Calculated properties

DFT-PBE run on PdNi6CuIn4 (Pmm2) finished: mean density of states in a window of roughly ±0.4 eV centred on E_F = 0.722 states/eV per atom
DFT-PBEsol run on Ba4As3 (I-43d), -4.5% [001] uniaxial strain finished: mean density of states in a window of roughly ±0.4 eV centred on E_F = 0.636 states/eV per atom, E_strained − E_unstrained = 13.83 meV per atom, stress along the uniaxial loading direction (positive for tension) = -2.866 GPa
DFT-PBE run on ordered TiNbSi1.25Ge0.75 (Pm), +1.5% [100] uniaxial strain finished: mean density of states in a window of roughly ±0.4 eV centred on E_F = 0.550 states/eV per atom
DFT-r2SCAN run on MgCu5O6 (P3m1) finished: mean density of states in a window of roughly ±0.4 eV centred on E_F = 0.668 states/eV per atom, spin polarisation near the Fermi level = -72.81 %, maximum local spin moment = 0.630 μ_B
AM05 run on zeta phase FeZn13, under biaxial strain of +0.5% in the (001) plane finished: mean density of states in a window of roughly ±0.4 eV centred on E_F = 0.280 states/eV per atom
rVV10 run on VSnSe4 (P2/m), -3% [010] uniaxial strain finished: mean density of states in a window of roughly ±0.4 eV centred on E_F = 0.549 states/eV per atom, maximum local spin moment = 0.917 μ_B, stress along the uniaxial loading direction (positive for tension) = -2.141 GPa
optB88-vdW run on WMo5N6 (C2/m), shear strain of +4.5% between the [100] and [010] directions finished: mean density of states in a window of roughly ±0.4 eV centred on E_F = 0.489 states/eV per atom
DFT-PBEsol run on SrY (Cmmm) (remark: doubtful) finished: mean density of states in a window of roughly ±0.4 eV centred on E_F = 1.667 states/eV per atom